Calculated properties

gaseous ZrCl(OH)3 (name: chlorotrihydroxozirconium) was studied in r²SCAN-D4//ωB97X-D3(BJ) (remark: not checked against measurements; a structure keeps a stray imaginary mode), where its adiabatic IP equals 10.18 eV.
Within B2GP-PLYP-D3(BJ)//ωB97X-D3(BJ), gaseous ZrClI (name: chloroiodozirconium) (remark: not checked against measurements; probably a little low, as the bonds to iodine come out too short) is found to have a vertical electron affinity of 1.38 eV.
Within rev-vdW-DF2, N penetration into Cu(111) (starting at the energetically preferred surface site and ending at the preferred site in the first 2.15 Å below the surface, 2.0 N atoms/nm²) is found to have a ZPE-uncorrected overall barrier of 0.62 eV, a ZPE correction to the activation energy of -0.01 eV and a ν$_{0}$(300 °C) of 6e+12 s⁻¹.
Within transition-state theory on r²SCAN+rVV10, tricarbonyl(cycloheptatriene)molybdenum adsorbed on a full inhibitor layer of bis(dimethylamino)dimethylsilane (bound by SiMe2(NMe2)2 + H* → SiC4H12N* + C2H7N; 1.8 per nm²), less one molecule per cell, on amorphous Al$_{2}$O$_{3}$ with 7.2 OH per 100 Å² of surface (1.11 nm² supercell, gas pressure 10 Pa) (remark: not checked against measurements; one patch of a glass that a learned potential made; the slab has a lower form; with estimated vibrations) is found to have a log₁₀ of the equilibrium fractional surface coverage of the undissociated molecule at 250 °C, reactions excluded of -4.5.